Sn2Al3RuZr3 [P-62m] | rev-vdW-DF2 | E_form: -0.52 eV/atom
ZnCuIr2 [P4mm] | r2SCAN | calculated bandgap: 0.00 eV
Ga5InB2As8 [R3m] | MS-PBEl | calculated bandgap: 0.00 eV
InAg2 [Cm] | PET-OMat-S (machine-learned potential) | frequency of the lowest Γ-point optical mode (negative values denote imaginary frequencies): 52.50 1/cm
L21 AlRu2Ta | BEEF-vdW | average volume per atom: 14.8 A^3/atom
ZrHfS4 [P-3m1], (0001)-plane biaxial strain: +0.75% | MACE-MPA-0+D3(BJ) (machine-learned potential) | average volume per atom: 22.1 A^3/atom
Al3GaP3Sb [Pmm2] | GFN1-xTB (tight binding) | average volume per atom: 22.5 A^3/atom
MoCrSn2S8 [P3m1] | HSE06 (remark: not the ground state; doubtful: it includes the strain energy of another functional's geometry) | E_form: -0.28 eV/atom
InScO3 [Pmn2_1] | r²SCAN+D3(BJ)-ATM | mean electronic dielectric constant ε∞: 5.023 | long-wavelength refractive index n∞ averaged over polarisation directions: 2.241
Ti2VMoN4 [P-6m2] | PBEsol | intrinsic resistivity at 300 K: 47.1 uOhm cm
AgBa2P [R-3m] | LDA | calculated bandgap: 0.49 eV
CdPb4S3Se2 [I4mm] | r2SCAN | frequency of the lowest Γ-point optical mode (negative values denote imaginary frequencies): -25.41 1/cm
AuLiSi2 [P-6m2] | r2SCAN (remark: without LO-TO splitting) | highest-frequency Γ mode without LO–TO splitting: 719 1/cm
Ti3ZrHf2N6 [C2/m], under uniaxial strain of +1.6% in the [100] direction | HSE03+SOC | average volume per atom: 10.6 A^3/atom
InZnBa4 [P4/mmm] | PBEsol | E_form: -0.23 eV/atom
NiAs-type NbS | r2SCAN | frequency of the lowest Γ-point optical mode (negative values denote imaginary frequencies): 146.3 1/cm
Sc4Se3STe2 [C2], constrained to the Y4Se3STe2 lattice | HSE06 | average distance from each atom to its closest neighbor: 2.760 Å | average distance from the Sc site to its 6 nearest neighbors: 2.874 Å
Ga2AgNb [P4/mmm] | r2SCAN | intrinsic resistivity at 300 K: 10.4 uOhm cm
Rb2PoBr6 [I4/m] | r2SCAN | me*: 0.60 m_e
AlGa3InAs2Sb3 [Cm] | r²SCAN+rVV10 | hole effective mass (harmonic mean over directions): 0.098 m_e | E_mix (ref. Ga4AlAs2Sb3 and In4AlAs2Sb3, both Cm): 12.66 meV atom⁻¹
CaSrBaB2O6 [Cm] | r2SCAN | E_form: -3.10 eV/atom
Ba4SnGe3O12 [P1] | MACE-MPA-0 (machine-learned potential) | E_form: -2.37 eV/atom
TiZr5N6 [P4/mmm] | HSE03+SOC | average DOS within approximately ±0.4 eV of the Fermi level: 0.312 states/eV per atom
PbLi2GeS3Se [Cm] | LAK (remark: doubtful: it includes the strain energy of another functional's geometry) | E_form: -0.98 eV/atom
NbTaNa2O6 [Imm2] | HSE06 | calculated bandgap: 3.60 eV
ZnMgO2 [C2/m], under uniaxial strain of -1% in the [010] direction | PBEsol | strain energy Es: 0.915 meV atom⁻¹ | applied uniaxial stress (σ > 0 for tension): -2.592 GPa
LiYSSe [Cmm2] | MACE-MPA-0 (machine-learned potential) | isotropic shear modulus μ (Hill approximation): 28.82 GPa | Young's modulus (Voigt–Reuss–Hill average): 73.57 GPa | Poisson's ratio (Voigt–Reuss–Hill average): 0.276 | longitudinal wave speed cL in a polycrystal: 4.993 km/s | transverse elastic wave velocity in the polycrystal: 2.777 km/s | Debye temperature from elastic constants: 323.9 K
TiWGeSi3 [C2] | AM05 (remark: doubtful: it includes the strain energy of another functional's geometry) | E_form: -0.48 eV/atom
Hg5S2Se3 [I-4m2] | PBEsol | E_form: -0.20 eV/atom
OsTeSe [Pmn2_1] | PET-OMat-S (machine-learned potential) | isotropic shear modulus μ (Hill approximation): 76.50 GPa | Young's modulus (Voigt–Reuss–Hill average): 192.8 GPa | Poisson's ratio (Voigt–Reuss–Hill average): 0.260 | longitudinal wave speed cL in a polycrystal: 4.789 km/s | transverse elastic wave velocity in the polycrystal: 2.727 km/s | Debye temperature from elastic constants: 325.3 K
N [P4_2/mnm], pressurized to 2 GPa | HSE06+D3 | unit cell dimension c: 4.925 Å | theoretical density: 1.403 g/cm^3 | average distance from each atom to its closest neighbor: 1.101 Å; vs experiment: N2 (cubic, Pa-3) at ambient pressure: density 1.03 g/cm³
CsGeH3 [R3m] | r2SCAN | me*: 0.95 m_e